Q: What does MACE-MPA-0 (machine-learned potential) give for Na4Li4HfSnO8 (space group P-1)?
A: The shear modulus (Hill average) is 39.56 GPa, the Young's modulus (Hill average) is 98.01 GPa, the highest zone-centre vibration of the computed cell is 604.2 cm⁻¹, the Poisson's ratio (Hill average) is 0.239, the longitudinal speed of sound in a polycrystal is 5.348 km/s and the transverse speed of sound in a polycrystal is 3.133 km/s.

Q: What does MACE-MPA-0 (machine-learned potential) give for Ca2Cu2Sn (space group C2/c)?
A: The shear modulus (Hill average) is 22.21 GPa, the Young's modulus (Hill average) is 56.69 GPa, the Poisson's ratio (Hill average) is 0.276, the longitudinal speed of sound in a polycrystal is 3.855 km/s, the transverse speed of sound in a polycrystal is 2.144 km/s and the elastic Debye temperature is 252.2 K.

Q: What does MACE-MPA-0 (machine-learned potential) give for ScMnGe (space group Pnma) (remark: not the ground state)?
A: The shear modulus (Hill average) is 53.67 GPa, the Young's modulus (Hill average) is 133.8 GPa, the highest zone-centre vibration of the computed cell is 230.8 cm⁻¹, the Poisson's ratio (Hill average) is 0.247, the longitudinal speed of sound in a polycrystal is 5.290 km/s and the transverse speed of sound in a polycrystal is 3.068 km/s.

Task: estimate the MACE-MPA-0 (machine-learned potential) result for In3Al2Ga2P2As5 (space group Cm).
Answer: shear modulus (Hill average) 28.43 GPa, Young's modulus (Hill average) 74.48 GPa, highest zone-centre vibration of the computed cell 407.9 cm⁻¹, energy of mixing from In3Al4P2As5 and In3Ga4P2As5 in the Cm structure 0.344 meV/atom, Poisson's ratio (Hill average) 0.310 and Vickers hardness (empirical estimate) 4.292 GPa